{"formula": "CoPdSb6", "sg": "C2/m", "xc": "r2SCAN+rVV10", "nearest neighbours (Co–Sb) [Å]": 2.52, "nearest neighbours (Pd–Sb) [Å]": 2.64}
{"formula": "monoclinic Ce2 In1 K3 S6", "sg": "C2/m", "xc": "r2SCAN+rVV10", "electron mass (along a) [m_e]": 0.63, "electron mass (along b) [m_e]": 0.65, "electron mass (normal to the ab plane) [m_e]": 16}